| compound | symmetry | system | measured | method | remark | result |
|---|---|---|---|---|---|---|
| AlSiS | R3̄m | - | - | r2SCAN+rVV10 | - | bulk modulus 43 GPa |
| BiTaO₄ (bismuth orthotantalate) | Pbcn | - | BiTaO4 (phase not stated): band gap 2.6 eV | r²SCAN | - | calculated band gap 3.3 eV |
| Ca5Al2Sb6 | Pbam | (041) surface | - | the study of adsorption in HSE06+D4 (starting from r2SCAN's structures) | - | adsorption energy of CO by HSE06+D4 -0.36 eV |
| Pb₃ZrTi₂O₉ | Pmm2 | - | - | HSE | - | calculated least direct gap 3.62 eV |
| Ga₂BiP | I4̄2d | Alᵢ defect | - | a hydrogen-like model (on r2SCAN+rVV10's band mass) | a hydrogen-like estimate | defect's donor level, below the conduction-band bottom 0.00 eV |
| ScRhSi(101) slab | Pnma | - | - | r²SCAN | - | work function 3.4 eV |
| TiNb₄Mo₃ | Pmmm | - | - | r²SCAN | - | formation energy -0.1 eV per atom |
| matlockite-type strontium chloride fluoride | P4/nmm | atoms: as cut | - | G0W0 from r2SCAN | - | calculated band gap by G0W0 9.25 eV |
| Mg(ClO₄)₂·2H₂O | C2/m | - | - | r2SCAN+rVV10 | - | density 2.37 g/cm³; energy above competing phases 47 meV/atom; cohesive energy 3.27 eV/atom |
| Ba₃OsN₃(0001) slab | P6₃/m | - | - | r²SCAN | - | ionization potential 2.3 eV |
| Pd₄Cu₃ | C2/m | - | - | r²SCAN | - | formation energy 0.0 eV per atom |
| Ca₃SnTe₄ | P4/mmm | - | - | r²SCAN | - | bulk modulus 41 GPa |
| Pd₂Si (dipalladium silicide) | Fm3̄m | - | Pd2Si (P-62m): formation enthalpy -240.2 kJ/mol | r²SCAN | - | formation energy -0.6 eV per atom |
| Mg2Mo3O8 | P63mc | - | - | r2SCAN+U | - | energy of a vacancy of O in a face 1.66 eV |
| kesterite-type Li₂CuPS₄ | - | - | - | r²SCAN | - | density 2.64 g/cm³; energy above competing phases 4 meV/atom; cohesive energy 3.62 eV/atom |
| scheelite-type lutetium vanadate | I4₁/a | - | - | DD-r2SCANH with spin-orbit coupling | - | excess of the least direct gap over the band gap by DD-r2SCANH 0.00 eV |